With r2SCAN+rVV10, we obtain for CaCd2Sb2 (P-3m1) an electron mass (in the ab plane) of 0.11 m_e and an electron mass (along c) of 1.1 m_e.
With DFT-r2SCAN, we obtain for Nb2P4O15 (P-1) an electron mass (at 19° from c) of 3.6 m_e, an electron mass (at 19° from a) of 9.7 m_e and an electron mass (at 6° from the normal to the ac plane) of 34 m_e.
With r2SCAN+rVV10, we obtain for Cu(NH3)2CO3 (P2_1/c, monoclinic) an electron mass (along b) of 30 m_e.
Calculations on RhTe6I3 (R-3c, rhombohedral) with r2SCAN+rVV10 yield an electron mass (in the ab plane) of 0.49 m_e and an electron mass (along c) of 0.19 m_e.
With r2SCAN+U, we obtain for BaCeO2I (Cmcm, orthorhombic) an electron mass (along c) of 0.68 m_e, an electron mass (along a) of 0.69 m_e and an electron mass (along b) of 6.3 m_e.
Calculations on Ce2MgN2Se2 (C2/m, monoclinic) with DFT-r2SCAN yield an electron mass (at 20° from [101]) of 13 m_e, an electron mass (along b) of 34 m_e and an electron mass (at 11° from [10−1]) of 43 m_e.
Calculations on NiInGaO4 (Imma, orthorhombic) with r2SCAN+U yield an electron mass (along a) of 0.26 m_e, an electron mass (along c) of 0.26 m_e and an electron mass (along b) of 0.27 m_e.
With DFT-r2SCAN, we obtain for Rb2Be(SO4)2·2H2O (P2_1/c, monoclinic) an electron mass (at 27° from [101]) of 0.54 m_e and an electron mass (across that direction) of 0.57 m_e.
Calculations on C18H9BO3 (C2/c, monoclinic) with r2SCAN+rVV10 yield an electron mass (along c) of 1.6 m_e, an electron mass (along b) of 2.1 m_e and an electron mass (normal to the bc plane) of 32 m_e.
With r2SCAN+rVV10, we obtain for Cs2MoO2S2 (P2_1/c, monoclinic) an electron mass (at 29° from [101]) of 2.5 m_e, an electron mass (along b) of 3.1 m_e and an electron mass (at 11° from [10−1]) of 38 m_e.
With r2SCAN+rVV10, we obtain for AgInSn2Br6 (R3, rhombohedral) an electron mass (in the ab plane) of 0.78 m_e and an electron mass (along c) of 0.75 m_e.
With r2SCAN+U+rVV10, we obtain for NaMnInCl6 (P4_2nm, tetragonal) an electron mass (in the ab plane) of 0.59 m_e and an electron mass (along c) of 0.83 m_e.
Calculations on IrS2 (Pnma, orthorhombic) with DFT-r2SCAN yield an electron mass (along b) of 1.2 m_e, an electron mass (along a) of 1.3 m_e and an electron mass (along c) of 2.0 m_e.
With DFT-r2SCAN, we obtain for Ba2ZnSi2O7 (C2/c) an electron mass (at 11° from c) of 0.43 m_e, an electron mass (along b) of 0.44 m_e and an electron mass (at 11° from the normal to the bc plane) of 0.45 m_e.
Calculations on K2FeMo2O8·2H2O (P-1, triclinic) with r2SCAN+U yield an electron mass (at 4° from a) of 3.2 m_e, an electron mass (at 18° from the normal to the ac plane) of 13 m_e and an electron mass (at 20° from c) of 14 m_e.
With DFT-r2SCAN, we obtain for CaMgTaN3 (P2_1/m, monoclinic) an electron mass (along b) of 0.31 m_e, an electron mass (along [101]) of 0.43 m_e and an electron mass (at 16° from [10−1]) of 3.4 m_e.
With r2SCAN+U+rVV10, we obtain for ZrVO2Cl2 (Pmm2, orthorhombic) an electron mass (along b) of 3.1 m_e and an electron mass (along a) of 4.3 m_e.
Calculations on KCa2AcTe4 (P2/m, monoclinic) with r2SCAN+rVV10 yield an electron mass (along [101]) of 0.29 m_e, an electron mass (along b) of 0.31 m_e and an electron mass (along [10−1]) of 3.9 m_e.
Calculations on NaSr3Br7 (Cmcm) with r2SCAN+rVV10 yield an electron mass (along b) of 0.36 m_e, an electron mass (along a) of 0.36 m_e and an electron mass (along c) of 0.40 m_e.
Calculations on Rb2SnO2S (Cmcm, orthorhombic) with DFT-r2SCAN yield an electron mass (along c) of 0.32 m_e, an electron mass (along b) of 0.41 m_e and an electron mass (along a) of 0.49 m_e.
With r2SCAN+rVV10, we obtain for RbK2InBr4 (P2/m, monoclinic) an electron mass (along b) of 0.44 m_e, an electron mass (at 2° from the normal to the ab plane) of 0.63 m_e and an electron mass (at 2° from a) of 1.3 m_e.
With r2SCAN+U, we obtain for KFeP2O7 (P2_1/c, monoclinic) an electron mass (at 4° from [101]) of 22 m_e.
Calculations on Ba3GdIrO6 (R-3c, rhombohedral) with DFT-r2SCAN yield an electron mass (in the ab plane) of 5.3 m_e and an electron mass (along c) of 0.47 m_e.
With DFT-r2SCAN, we obtain for CuCrHfS4 (Imma, orthorhombic) an electron mass (along a) of 0.25 m_e, an electron mass (along b) of 0.35 m_e and an electron mass (along c) of 0.73 m_e.
Calculations on AgZn2GaSe4 (I-42m, tetragonal) with DFT-r2SCAN yield an electron mass (in the ab plane) of 0.12 m_e and an electron mass (along c) of 0.12 m_e.
With DFT-r2SCAN, we obtain for β-NaN3 an electron mass (in the ab plane) of 1.8 m_e and an electron mass (along c) of 1.2 m_e.
With r2SCAN+U+rVV10, we obtain for Ti2I3Cl3 (Amm2) an electron mass (along a) of 2.9 m_e, an electron mass (along c) of 10 m_e and an electron mass (along b) of 21 m_e.
Calculations on Cs2Zr7CI18 (R-3, rhombohedral) with r2SCAN+rVV10 yield an electron mass (in the ab plane) of 4.3 m_e and an electron mass (along c) of 3.7 m_e.
Calculations on Tl2TeBr2Cl4 (I4/m) with r2SCAN+rVV10 yield an electron mass (in the ab plane) of 1.1 m_e and an electron mass (along c) of 0.51 m_e.
With DFT-r2SCAN, we obtain for NaNbO2F2 (P2_1/c, monoclinic) an electron mass (along b) of 0.93 m_e.
Calculations on CsAg2Sc3Se6 (C2/m, monoclinic) with r2SCAN+rVV10 yield an electron mass (at 12° from a) of 0.57 m_e, an electron mass (along b) of 0.62 m_e and an electron mass (at 12° from the normal to the ab plane) of 1.2 m_e.
Calculations on Na3Bi2PuTe6 (C2/m, monoclinic) with r2SCAN+rVV10 yield an electron mass (at 6° from the normal to the bc plane) of 9.1 m_e, an electron mass (along b) of 15 m_e and an electron mass (at 6° from c) of 24 m_e.